{"compound": "reaction CoCp(CO)2* → Co(cyclo[CCHCHCHCH])(CO)2* + H* on Co/Si-terminated CoSi(100) precovered with 14.1 Si per nm²", "system": "supercell area of 1.56 nm²", "method": "rev-vdW-DF2", "remark": "this method missed its lab check on clean surfaces' barriers; the barrier may be too high, as the path starts above the reactants' lowest state; the surface itself rearranges; it binds differently on the clean surface", "ΔETS relative to the clean surface (gas-phase reference for both) [eV]": 2.23}
{"compound": "rutile GeO2", "space_group": "P42/mnm", "system": "Al on Ge's site next to Ga on Ge's site, charge -1, spin 1/2, about Cs symmetry, nucleus: O with 2 Ge at 1.86 to 1.87 Å and 1 Al at 1.88 Å, 2.67 Å from the atom with the most spin, mean of 2 alike", "method": "r2SCAN on HSE06 geometries", "¹⁷O quadrupole coupling constant [MHz]": 5.85, "net unpaired spin inside the atomic Voronoi polyhedron [electrons]": 0.037}
{"compound": "α-cristobalite SiO2(101) slab bearing 4.9 single silanols (≡Si-OH) per square nanometer of surface", "system": "band of the Si-O stretch of OH bonded to Si (mixed with the motion of the slab's own bonds; the lower in wavenumber of 2 such; 3 modes per cell) at the reacting site after the step O-SiMe3* + MoO2Cl2 → O-MoO2Cl* + SiMe3Cl (earlier: SiMe3(NMe2) binds at O-H and loses NMe2 as HNMe2), 1.6 nm² surface cell", "method": "DFT-PBEsol", "remark": "such values missed their lab check in r2SCAN+rVV10; the product may have lower forms", "intensity-weighted ⟨ν̃_harm⟩ [cm-1]": 912}
{"compound": "atomic O on acac-precovered Ru(10-15) (1.8 acac/nm²)", "system": "1.69 nm² cell, acac: acetylacetonate", "method": "optB88-vdW//rev-vdW-DF2", "remark": "the same calculation in rev-vdW-DF2 missed its lab check on clean surfaces; the clean surface's cell may differ in width", "adsorption energy difference from the bare surface (positive if weaker) [eV]": -0.19}